Computed values

compound	space group	system	theory	remark	result
MnCo₂Pd	P4mm	(1 1 0) surface, film thickness 5.8 Å	DFT-PBE	-	N(E) within ~0.2 eV of E_F 0.968 states/eV per atom; degree of spin polarisation around E_F -67.05 %; largest atomic spin magnetic moment 3.918 μ_B
PtNi₃	-	(111)-oriented film, t ≈ 8 Å, outermost Pt atoms replaced with Fe	DFT-PBEsol	-	N(E) within ~0.2 eV of E_F 1.425 states/eV per atom; degree of spin polarisation around E_F -76.61 %; largest atomic spin magnetic moment 3.070 μ_B
Ni₃Sn₂Bi₂	C2/m	-	vdW-DF	-	N(E) within ~0.2 eV of E_F 0.471 states/eV per atom
copper	-	(111)-oriented film, t ≈ 10 Å, outermost Cu atoms replaced with Sb	DFT-PBE	-	N(E) within ~0.2 eV of E_F 0.350 states/eV per atom
WMoGeSi₃	P4mm	-	DFT-PBE	-	N(E) within ~0.2 eV of E_F 0.116 states/eV per atom
Rh₂Al₉	P2₁/c	(0 0 1) surface, film thickness 13.0 Å	DFT-PBEsol	-	N(E) within ~0.2 eV of E_F 0.355 states/eV per atom
Mg3Au	-	(0001) film, about 8 Å thick, with Sc for the outermost Mg	DFT (r2SCAN)	-	N(E) within ~0.2 eV of E_F 0.555 states/eV per atom
TiGeSi	C2/c	(0 0 1) surface, film thickness 4.3 Å	DFT-PBE	-	N(E) within ~0.2 eV of E_F 0.791 states/eV per atom
Ga2CO	P3m1	(11-20) surface, 6.7 Å film	DFT-PBE	doubtful	N(E) within ~0.2 eV of E_F 0.079 states/eV per atom
Nb3W	Fm-3m	-	PW91	-	N(E) within ~0.2 eV of E_F 1.093 states/eV per atom; average Fermi velocity 5.722 10⁵ m/s
ordered Zr₀.₅Ti₀.₅Si	Pmc2₁	-	DFT-PBE	-	N(E) within ~0.2 eV of E_F 0.305 states/eV per atom
CaIn	I4/mmm	(1 0 0) surface, film thickness 10.9 Å	DFT-PBEsol	-	N(E) within ~0.2 eV of E_F 0.640 states/eV per atom
TiTaGe₂Si₂	C2	(1 0 0) surface, film thickness 10.6 Å	DFT-PBE	-	N(E) within ~0.2 eV of E_F 0.495 states/eV per atom
Mg4Ni3	C2/m	(001) surface, 16.0 Å film	DFT-PBEsol	-	N(E) within ~0.2 eV of E_F 0.620 states/eV per atom
hcp ruthenium metal	-	(0001) surface, film thickness 12.9 Å	DFT-PBEsol	-	N(E) within ~0.2 eV of E_F 1.005 states/eV per atom
CoAg	R-3m	(10-10) surface, film thickness 6.3 Å	DFT (r2SCAN)	-	N(E) within ~0.2 eV of E_F 0.596 states/eV per atom; degree of spin polarisation around E_F -45.00 %; largest atomic spin magnetic moment 2.026 μ_B
AsP	-	(11-20) film, about 9 Å thick, with Ge for the outermost As	revPBE	-	N(E) within ~0.2 eV of E_F 0.543 states/eV per atom
cobalt	Fm-3m	(1 1 1) surface, film thickness 10.0 Å	WC	-	N(E) within ~0.2 eV of E_F 1.153 states/eV per atom; degree of spin polarisation around E_F -73.94 %; largest atomic spin magnetic moment 1.696 μ_B
WC-type MoN	P-6m2	(11-20) surface, 5.7 Å film	DFT (LDA)	-	N(E) within ~0.2 eV of E_F 0.466 states/eV per atom
RuVO4	P21/c	(010) surface, 4.8 Å film	DFT-PBEsol	-	N(E) within ~0.2 eV of E_F 0.714 states/eV per atom
AgCd	Pm-3m	(110) surface, 9.4 Å film	DFT (r2SCAN)	-	N(E) within ~0.2 eV of E_F 0.311 states/eV per atom
InVSe₄	P2/m	freestanding sheet, thickness 1 layer	DFT (LDA)	-	N(E) within ~0.2 eV of E_F 0.653 states/eV per atom; largest atomic spin magnetic moment 0.000 μ_B
2H-tantalum(IV) sulfide	-	freestanding sheet, thickness 1 layer	DFT (LDA)	-	N(E) within ~0.2 eV of E_F 0.751 states/eV per atom
ThNiIn	P-62m	(10-10) surface, film thickness 12.5 Å	DFT (r2SCAN)	-	N(E) within ~0.2 eV of E_F 0.676 states/eV per atom